Simulation summary

Compound  Case  Functional  Remark  Isotropic ²⁷Al hyperfine coupling a [MHz]  Axial ²⁷Al hyperfine coupling b (A∥ = a + 2b) [MHz]
α-Al$_2$O$_3$  interstitial Al (Al$_\text{i}$), charge 0, spin 1/2, about C3 symmetry, nucleus: Al with 3 O at 1.81 Å, part of the defect and with the most spin  DFT-HSE06  the state is in doubt; the isotropic part lacks core polarization  714  36.4